amorphous SiO2 with 4.1 OH per nm², reaction O-H* + AlMe2(OiPr) → O-AlMe2* + iPrOH (AlMe2(OiPr) = isopropoxodimethylaluminium) at a full inhibitor layer of acetic acid (bound by AcOH + OH* → C2H3O2* + H2O; 3.4 per nm²), 1.45 nm² cell / HSE06-D3(BJ)//r²SCAN+rVV10 (remark: not checked against measurements; one patch of a glass that a learned potential made; the slab has a lower form) / transition-state energy relative to the separated reactants -0.49 eV / activation barrier from the adsorbed state 0.95 eV / reaction energy from the separated reactants to the adsorbed products -1.11 eV / E(separated products) − E(separated reactants) -0.74 eV